F2 adsorbed on fluorinated wurtzite ZnO(10-10), with 11.9 F per nm², coverage 0.75 per nm², reacted: split into 2 × F (on Zn), 1 F-F bond opened; HSE06-D3//r²SCAN+rVV10 (remark: not checked against measurements; the surface is metastable, as it has a lower form; other products may be lower); reactive adsorption energy from the gas (negative if exothermic) -3.24 eV
Hf(MeCp)2Me(OMe) adsorbed on Si(100)-(2×1), with one Cl on each dimer atom, coverage 0.42 per nm², reacted: split into HfC13H17OCl (with Cl from the surface, unbound) and CH3 (on Si), 1 Hf-C bond opened; HSE06-D3//r²SCAN+rVV10 (remark: not checked against measurements; other products may be lower); reactive adsorption energy from the gas (negative if exothermic) -1.96 eV
SiCl4 adsorbed on bare zinc-blende ZnS(110), coverage 0.82 per nm², reacted: split into SiCl3 (on S and Zn) and Cl (on Zn), 1 Si-Cl bond opened; r²SCAN+rVV10 (remark: this method missed its lab check; other products may be lower); reactive adsorption energy from the gas (negative if exothermic) -0.68 eV
SiMe3Cl adsorbed on amorphous Al2O3 with 7.2 OH per nm², coverage 0.90 per nm², reacted: split into SiC3H9 (on O) and Cl (unbound), 1 Si-Cl bond opened; rev-vdW-DF2//r²SCAN+rVV10 (remark: not checked against measurements; one small patch, and a learned potential made the glass; the surface is metastable, as it has a lower form; other products may be lower); reactive adsorption energy from the gas (negative if exothermic) -1.33 eV
SiH3(NEt2) adsorbed on bare Mo(110), coverage 0.89 per nm², reacted: split into SiC4H11N (on Mo) and 2 × H (on Mo), 1 Si-H and 1 C-H bonds opened; r²SCAN+rVV10 (remark: this method missed its lab check; other products may be lower); reactive adsorption energy from the gas (negative if exothermic) -4.39 eV
SiMe3(OMe) adsorbed on bare C54-TiSi2(001), coverage 0.64 per nm², reacted: split into SiC3H9 (on Si and Ti) and CH3O (on Ti), 1 Si-O bond opened; r²SCAN+rVV10 (remark: not checked against measurements; the thin slab distorts; the surface is metastable, as it has a lower form; other products may be lower); reactive adsorption energy from the gas (negative if exothermic) -1.51 eV
PCl3 adsorbed on a bare anatase TiO2(101) slab, coverage 0.86 per nm², reacted: split into PCl2 (on O and Ti) and Cl (on Ti), 1 P-Cl bond opened; rev-vdW-DF2//r²SCAN+rVV10 (remark: not checked against measurements; other products may be lower); reactive adsorption energy from the gas (negative if exothermic) -1.56 eV
hexafluoroacetylacetone (enol) adsorbed on α-cristobalite SiO2(101) with 2.4 OSiMe3 and 2.4 OH per nm², coverage 0.61 per nm², reacted: C6H5O2F6 (with CH3 from the surface, on Si), 1 O-H bond opened and 1 O-H bond formed; ωB97M-V//r²SCAN+rVV10 (remark: not checked against measurements; one of several forms of this termination; other products may be lower); reactive adsorption energy from the gas (negative if exothermic) -2.00 eV
HCOOH on the bare (110) surface of rutile SnO2, coverage 0.78 per nm², reacted: split into CHO2 (on Sn) and H (on O), 1 O-H bond opened; RPBE-D3//r²SCAN+rVV10 (remark: depends on the slab's thickness; other products may be lower); reactive adsorption energy from the gas (negative if exothermic) -2.25 eV
tBuCOOH adsorbed on bare θ-TaN(0001), ending in Ta, coverage 1.12 per nm², reacted: split into C5H9 (on Ta), O (on Ta) and OH (on Ta), 2 C-O bonds opened; vdW-DF2 (remark: the same calculation in r2SCAN+rVV10 missed its lab check; the surface is metastable, as it has a lower form; other products may be lower); reactive adsorption energy from the gas (negative if exothermic) -7.25 eV
F2 adsorbed on bare MgO(100), coverage 0.71 per nm², reacted: split into 2 × F (on Mg), 1 F-F bond opened; RPBE-D3//r²SCAN+rVV10 (remark: not checked against measurements); reactive adsorption energy from the gas (negative if exothermic) -3.82 eV
amorphous InGaZnO4 bearing 6.9 OH per nm², with adsorbed MoO2Cl2, coverage 0.86 per nm², reacted: split into MoO2Cl (on O) and Cl (on Ga), 1 Mo-Cl bond opened; RPBE-D3//r²SCAN+rVV10 (remark: not checked against measurements; one small patch, and a learned potential made the glass; the surface is metastable, as it has a lower form; other products may be lower); reactive adsorption energy from the gas (negative if exothermic) -2.25 eV
H2O2/β-Ga2O3(010) adsorption system, bare surface, coverage 0.73 per nm², reacted: split into O2 (on Ga) and 2 × H (on O), 2 O-H bonds opened; r²SCAN+rVV10 (remark: the surface is metastable, as it has a lower form; other products may be lower); reactive adsorption energy from the gas (negative if exothermic) -3.40 eV
H2 adsorbed on bare Ti(0001), coverage 0.84 per nm², reacted: split into 2 × H (on Ti), 1 H-H bond opened; rev-vdW-DF2 (remark: the same calculation in r2SCAN+rVV10 missed its lab check; the program warned about an electronic state; other products may be lower); reactive adsorption energy from the gas (negative if exothermic) -2.03 eV
SiH3(NEt2) adsorbed on bare Co(0001), coverage 1.19 per nm², reacted: split into SiC4H11N (on Co) and 2 × H (on Co), 2 Si-H bonds opened; vdW-DF2 (remark: the same calculation in r2SCAN+rVV10 missed its lab check; other products may be lower); reactive adsorption energy from the gas (negative if exothermic) -1.25 eV
AlMe3 adsorbed on β-Si3N4(0001) with 6.0 F and 6.0 NH per nm², coverage 0.67 per nm², reacted: split into AlC2H6F (with F from the surface, unbound) and CH3 (on Si), 1 Al-C bond opened; RPBE-D3//r²SCAN+rVV10 (remark: not checked against measurements; counts from the monomer, though the vapour can be largely dimers; other products may be lower); reactive adsorption energy from the gas (negative if exothermic) -0.91 eV
Ga(CH3)3/GaAs(110) (clean surface), coverage 0.74 per nm², reacted: split into GaC2H6 (on As) and CH3 (on Ga), 1 Ga-C bond opened; RPBE-D3//r²SCAN+rVV10 (remark: the same calculation in r2SCAN+rVV10 missed its lab check; other products may be lower); reactive adsorption energy from the gas (negative if exothermic) -1.17 eV
TiN(111) with a full layer of O in place of the next N layer, with adsorbed HfCl4, coverage 1.08 per nm², reacted: split into HfCl3 (on O) and Cl (on Ti), 1 Hf-Cl bond opened; r²SCAN+rVV10 (remark: not checked against measurements; an idealized termination; other products may be lower); reactive adsorption energy from the gas (negative if exothermic) -1.64 eV
O3 adsorbed on bare Ni(111), coverage 1.20 per nm², reacted: split into 3 × O (on Ni), 2 O-O bonds opened; r²SCAN+rVV10 (remark: this method missed its lab check; other products may be lower); reactive adsorption energy from the gas (negative if exothermic) -9.42 eV
NF3 adsorbed at the bare (-111) face of monoclinic ZrO2, coverage 0.75 per nm², reacted: split into NO (with O from the surface, unbound) and 3 × F (on Zr), 3 F-N bonds opened; RPBE-D3//r²SCAN+rVV10 (remark: not checked against measurements; other products may be lower); reactive adsorption energy from the gas (negative if exothermic) -5.43 eV
AsH3 on the pristine bixbyite Y2O3 (111) surface, coverage 0.52 per nm², reacted: split into AsH2 (on Y) and H (on O), 1 As-H bond opened; rev-vdW-DF2//r²SCAN+rVV10 (remark: not checked against measurements; other products may be lower); reactive adsorption energy from the gas (negative if exothermic) -1.57 eV
trisilylamine adsorbed on bare monoclinic HfO2(-111), coverage 0.76 per nm², reacted: split into SiH3 (on O) and Si2NH6 (on Hf), 1 Si-N bond opened; rev-vdW-DF2//r²SCAN+rVV10 (remark: not checked against measurements; other products may be lower); reactive adsorption energy from the gas (negative if exothermic) -2.24 eV
SiHMe3 adsorbed on bare CoSi2(111), ending in a Si-Co-Si trilayer, coverage 0.91 per nm², reacted: split into SiC3H9 (on Co) and H (on Co and Si), 1 Si-H bond opened; r²SCAN+rVV10 (remark: not checked against measurements; other products may be lower); reactive adsorption energy from the gas (negative if exothermic) -1.61 eV
MeSH adsorbed on bare W(110), coverage 0.88 per nm², reacted: split into CH3S (on W) and H (on W), 1 S-H bond opened; r²SCAN+rVV10 (remark: this method missed its lab check; other products may be lower); reactive adsorption energy from the gas (negative if exothermic) -3.60 eV
CO adsorbed on bare α-MoO3(010), coverage 0.77 per nm², reacted: CO2 (with O from the surface, unbound); rev-vdW-DF2//r²SCAN+rVV10 (remark: other products may be lower); reactive adsorption energy from the gas (negative if exothermic) -0.29 eV
clean RuAl(110) with adsorbed SiHCl3, coverage 1.00 per nm², reacted: split into SiCl2 (on Ru), H (on Ru) and Cl (on Al and Ru), 1 Si-H and 1 Si-Cl bonds opened; vdW-DF2 (remark: the same calculation in r2SCAN+rVV10 missed its lab check; other products may be lower); reactive adsorption energy from the gas (negative if exothermic) -1.95 eV
AlMe2Cl adsorbed on GaN(0001), with three Cl for every four top Ga atoms, coverage 0.95 per nm², reacted: split into AlCH3Cl2 (with Cl from the surface, unbound) and CH3 (on Ga), 1 Al-C bond opened; HSE06-D3//r²SCAN+rVV10 (remark: not checked against measurements; the slab has an unscreened polarization field; counts from the monomer, though the vapour can be largely dimers; other products may be lower); reactive adsorption energy from the gas (negative if exothermic) -0.98 eV
Cl2 on Cl-terminated Si0.5Ge0.5(100)-(2×1), with one Cl per dimer atom, coverage 0.82 per nm², reacted: split into 2 × Cl (on Si), 1 Cl-Cl bond opened; RPBE-D3//r²SCAN+rVV10 (remark: not checked against measurements; one random arrangement of the alloy; other products may be lower); reactive adsorption energy from the gas (negative if exothermic) -1.42 eV
atomic O adsorbed on 4H-SiC(0001), with one OH on each top Si atom, coverage 1.02 per nm², reacted: O2H (with OH from the surface, on Si); HSE06-D3//r²SCAN+rVV10 (remark: not checked against measurements; an idealized termination; other products may be lower); reactive adsorption energy from the gas (negative if exothermic) -1.34 eV
O2 adsorbed on an amorphous Si2N2O surface terminated with 1.7 NH2, 3.4 OH and 3.4 NH groups per nm², coverage 0.85 per nm², reacted: split into O (on N) and O (on Si), 1 O-O bond opened; RPBE-D3//r²SCAN+rVV10 (remark: not checked against measurements; one small patch, and a learned potential made the glass; the surface is metastable, as it has a lower form; other products may be lower); reactive adsorption energy from the gas (negative if exothermic) -0.08 eV
HBr on clean Al(111), coverage 0.91 per nm², reacted: split into Br (on Al) and H (on Al), 1 Br-H bond opened; rev-vdW-DF2 (remark: the same calculation in r2SCAN+rVV10 missed its lab check; other products may be lower); reactive adsorption energy from the gas (negative if exothermic) -1.27 eV
Hf(NMe2)4 adsorbed on hydroxylated bixbyite In2O3(111), with 3.4 bridging OH per nm², coverage 0.56 per nm², reacted: HfC8H25N4 (with H from the surface, on In and O); rev-vdW-DF2//r²SCAN+rVV10 (remark: not checked against measurements; other products may be lower); reactive adsorption energy from the gas (negative if exothermic) -2.18 eV